Calculated properties

compound, case, theory, remark, thermochemical reaction threshold ΔE(0 K) [eV]
gas-phase electron-impact dissociative ionization SbCl + e⁻ → Cl⁺ + Sb + 2e⁻, -, r2SCAN-D4//ωB97X-D3(BJ), not checked against measurements, 16.25
(CH3)2CN⁻ formation by electron attachment to gas-phase NiPr with loss of a neutral hydrogen atom, parent molecule: isopropylnitrene, B2GP-PLYP-D3(BJ)//ωB97X-D3(BJ), not checked against measurements, 0.64
electron-impact ion-pair formation from gas-phase InHI2 giving InHI⁺ and I⁻, -, B2GP-PLYP-D3(BJ)//ωB97X-D3(BJ), not checked against measurements, 6.93
gas-phase dissociative electron attachment e⁻ + BMe3 → BMe2⁻ + CH3, -, B2GP-PLYP-D3(BJ)//ωB97X-D3(BJ), not checked against measurements, 4.36
GeHI2⁻ formation by electron attachment to gas-phase GeHI3 with loss of a neutral iodine atom, -, r2SCAN-D4//ωB97X-D3(BJ), not checked against measurements, -0.67
gas-phase electron-impact dissociative ionization CF3OO + e⁻ → O2⁺ + CF3 + 2e⁻, parent molecule: trifluoromethylperoxyl radical, CCSD(T)//ωB97X-D3(BJ), not checked against measurements, 13.71
gas-phase dissociative ionization e⁻ + InMe(SH) → In(SH)⁺ + CH3 + 2 e⁻, -, ωB97M-V//ωB97X-D3(BJ), not checked against measurements, 9.38
gas-phase ion-pair formation e⁻ + SeMe2 → SeMe⁻ + CH3⁺ + e⁻, -, ωB97M-V//ωB97X-D3(BJ), not checked against measurements, 10.68